{"formula": "InP", "case": "substitutional Mn impurity at the In site, charge -1, 5 unpaired electrons", "xc": "r²SCAN", "distance from Mn to P (the 4 nearest P) [Å]": 2.46, "stretching force constant between Mn and P (the 4 nearest P) [eV/Å²]": 4.3}